First-principles data

At the CCSD(T)//ωB97X-D3(BJ) level, the gas-phase dissociation AsEt → As + C2H5 (remark: not checked against measurements) shows a bond dissociation energy at 0 K of 2.14 eV.

According to r2SCAN+rVV10, a polar o-phase (Pca21) Hf0.5Zr0.5O2 (110) film with 8 layers of metal ions and vacuum on both sides (polar axis c, Hf and Zr in alternate planes, with 1 H2O taken up on each face per 37 Å² cell) (remark: not checked against measurements) has an effective coordination number (ECN) in cation layer 1 from the surface, top and bottom averaged of 5.9, an effective coordination number (ECN) in cation layer 2 from the surface, top and bottom averaged of 6.5, an effective coordination number (ECN) in cation layer 3 from the surface, top and bottom averaged of 6.8 and an effective coordination number (ECN) in cation layer 4 from the surface, top and bottom averaged of 6.8.

According to DFT-PBEsol, Ta_3 cluster on the clean m-HfO2(-111) surface (unreacted with the surface) (remark: the same calculation in r2SCAN+rVV10 missed its lab check) has an energy of the heaped or upright form less the flat-lying form of 2.47 eV.

According to transition-state theory on rev-vdW-DF2//r2SCAN+rVV10, the reaction PhPO3H2 → C6H6O3P* + H* (by O-H scission; PhPO3H2 = phenylphosphonic acid) on bare Cu(111) (0.88 nm² cell, gas at 10 Pa) (remark: this method missed its lab check on sticking probabilities) has an Arrhenius activation energy Ea with the adsorbed state as initial state, T = 250 °C of 0.41 eV, a lg(k/s⁻¹) for the reaction starting from the adsorbed state, 250 °C of 9.1, a log10 of the backward rate constant (s⁻¹) at 250 °C of 5.9 and a log10 of the reaction probability at 250 °C of -0.1.

At the DFT-HSE06 level, a Si atom (bonded to 4 O at 1.58 to 1.66 Å; 0.3 Å into the amorphous Al2O3 from the interface) in a stack of a-Al2O3-coated a-SiO2 (remark: one small model of the interface) shows a ground-state IAO charge of Si of 1.82 e.

According to r2SCAN + harmonic transition-state theory, Cl migration by the interstitial mechanism in CoAl (Pm-3m) (under 1 bar of Cl2, as if the solution stayed dilute and no compound formed) (remark: not checked against measurements; run without spin, though r2SCAN would give the crystal moments; the small cell strains the interstitial, raising its energy; the small cell strains the saddle, raising its energy) has a common logarithm of the permeability coefficient in atoms per metre per second at 100 °C of -91.1, a common logarithm of the permeability coefficient in atoms per metre per second at 400 °C of -42.6 and a common logarithm of the permeability coefficient in atoms per metre per second at 800 °C of -20.1.

At the ωB97M-V//ωB97X-D3(BJ) level, gaseous GaH2(NHtBu) (name: (tert-butylamido)dihydridogallium) (remark: not checked against measurements) shows an adiabatic ionization energy (AIE) of 8.12 eV.

According to PBEsol ΔSCF on r2SCAN geometries, an O atom (bonded to 1 Ti at 1.93 Å and 2 Hf at 2.13 to 2.25 Å; 3.1 Å from the defect's centre; 2.1 Å into the monoclinic HfO2(010) from the electrode's outer plane) at O on N's site (in the electrode's outer plane) in a stack of monoclinic HfO2(010) between TiN(001) electrodes with 3.7 more O per nm² (remark: atoms' shifts narrowly missed their lab check; one small model of the interface; the oxide's binding energies are probably too high) has a Fermi-level-referenced O 1s binding energy (calibrated with one measured line) of 530.42 eV.

At the r2SCAN with a full core hole level, the O atom (of those within 4 Å) whose 1s level changes most at an O vacancy (charge +2) in amorphous ternary oxide containing indium and gallium in a mole ratio of 3 to 1 (remark: such values missed their lab check; a learned potential made the glass; some sites include a lasting rearrangement of the glass) shows a SD (1σ) of the shift in O K-edge XANES centroid energy over 16 sites of 0.26 eV, a 5-site average of the K-edge NEXAFS centroid shift for O bonded to 2 In and 1 Ga, with respect to the same atom in the defect-free cell of -0.08 eV, a 4-site average of the K-edge NEXAFS centroid shift for O bonded to 3 In and 1 Ga, with respect to the same atom in the defect-free cell of -0.14 eV and a shift of the centroid of the O K-edge absorption (relative to the same atom without the defect, mean over the 4 sites where it's bonded to 4 In) of -0.12 eV.

At the r2SCAN+rVV10 level, one Pb atom on a free-standing pristine HfS2 monolayer with the octahedral 1T structure (where it lands) (remark: the spin state depends on the k-mesh) shows a Hirshfeld spin population of Pb, N↑ − N↓ of 0.06 Bohr magnetons and a total magnetisation of 2 Bohr magnetons.

According to DFT-HSE06, an O vacancy near the interface of Al2O3 on cation-terminated In0.5Ga0.5As(001) (0.8 Å into the amorphous Al2O3 from interface 2, the lower cation-terminated (001) face of In0.5Ga0.5As against Al2O3, at a site bonded to 1 Al + 1 Ga + 1 In) (remark: one site in one model; one charge is only metastable; includes a wider rearrangement of the stack; this method missed its lab check; includes rebonding) has a defect level above the In0.5Ga0.5As VBM for a change of charge from -1 to 0 with atoms frozen in the initial-state geometry of 0.16 eV, a relaxation energy after the vertical transition from charge -1 to 0 of 0.83 eV and a total mass-weighted displacement, 0/-1 of 10.6 amu^½ Å.

According to optB88-vdW//rev-vdW-DF2, C2(ads) on Ru(0001) (remark: the same calculation in rev-vdW-DF2 missed its lab check) has a formation energy w.r.t. CH4(g) + H2(g) of 3.04 eV.